DFT results

We ran r2SCAN+rVV10 on vacancy-compensated Lu-doped Hf₀.₅Zr₀.₅O₂ in the antipolar Pbca structure, 12.5% Lu on cation sites, 3.12% V_O on O sites (relaxed lattice parameters and positions (zero stress), one Hf₁₄Zr₁₄Lu₄O₆₂ SQS, no configurational averaging) and found that its mean Bader charge of Lu is 2.22 e, its mean Bader charge of Hf is 2.72 e, its mean Bader charge of Zr is 2.68 e and its mean Bader charge of O is -1.36 e.
We ran r2SCAN+rVV10 on Lu,Ta co-doped antipolar orthorhombic Pbca ZrO₂ with 6.25% Lu and 6.25% Ta on the cation sites (relaxed lattice parameters and positions (zero stress), one Zr₂₈Lu₂Ta₂O₆₄ SQS, no configurational averaging) and found that its mean Bader charge of Lu is 2.22 e, its mean Bader charge of Zr is 2.69 e, its mean Bader charge of Ta is 3.04 e and its mean Bader charge of O is -1.34 e.
When Pca2₁ ZrO₂ with Lu on 12.5% and Ta on 12.5% of the cation sites (relaxed lattice parameters and positions (zero stress), one Zr₂₄Lu₄Ta₄O₆₄ SQS, no configurational averaging) is calculated with r2SCAN+rVV10, the mean Bader charge of Lu is 2.22 e, the mean Bader charge of Zr is 2.69 e, the mean Bader charge of Ta is 3.03 e and the mean Bader charge of O is -1.34 e.
When monoclinic Hf₀.₅Zr₀.₅O₂, space group P21/c, with Lu on 12.5% and Nb on 12.5% of cation sites (relaxed lattice parameters and positions (zero stress), one Hf₁₂Zr₁₂Lu₄Nb₄O₆₄ SQS, no configurational averaging) is calculated with r2SCAN+rVV10, the mean Bader charge of Lu is 2.21 e, the mean Bader charge of Hf is 2.72 e, the mean Bader charge of Zr is 2.68 e, the mean Bader charge of Nb is 2.88 e and the mean Bader charge of O is -1.33 e.
We ran r2SCAN+rVV10 on monoclinic Hf₀.₅Zr₀.₅O₂, space group P21/c, with Lu on 3.12% and Ta on 3.12% of cation sites (relaxed lattice parameters and positions (zero stress), one Hf₁₅Zr₁₅LuTaO₆₄ SQS, no configurational averaging) and found that its mean Bader charge of Lu is 2.21 e, its mean Bader charge of Hf is 2.72 e, its mean Bader charge of Zr is 2.68 e, its mean Bader charge of Ta is 3.04 e and its mean Bader charge of O is -1.35 e.
When antipolar orthorhombic (Pbca) ZrO2 with Lu on 12.5% of the cation sites and compensating vacancies on 3.12% of the O sites (stress-free, one quasi-random Zr28Lu4O62 cell) is calculated with r2SCAN+rVV10, the mean Bader charge of Lu is 2.22 e, the mean Bader charge of Zr is 2.68 e and the mean Bader charge of O is -1.35 e.
We ran r2SCAN+rVV10 on Pca2₁ ZrO₂ with Lu on 3.12% and Ta on 3.12% of the cation sites (relaxed lattice parameters and positions (zero stress), one Zr₃₀LuTaO₆₄ SQS, no configurational averaging) and found that its mean Bader charge of Lu is 2.22 e, its mean Bader charge of Zr is 2.69 e, its mean Bader charge of Ta is 3.04 e and its mean Bader charge of O is -1.34 e.
We ran r2SCAN+rVV10 on tetragonal (P42/nmc) HfO2 with Lu on 12.5% of the cation sites and Nb on 12.5% of the cation sites (stress-free, one quasi-random Hf24Lu4Nb4O64 cell) and found that its mean Bader charge of Lu is 2.24 e, its mean Bader charge of Hf is 2.74 e, its mean Bader charge of Nb is 2.84 e and its mean Bader charge of O is -1.35 e.
When antipolar orthorhombic (Pbca) HfO2 with Lu on 3.12% of the cation sites and Nb on 3.12% of the cation sites (stress-free, one quasi-random Hf30LuNbO64 cell) is calculated with r2SCAN+rVV10, the mean Bader charge of Lu is 2.22 e, the mean Bader charge of Hf is 2.73 e, the mean Bader charge of Nb is 2.88 e and the mean Bader charge of O is -1.36 e.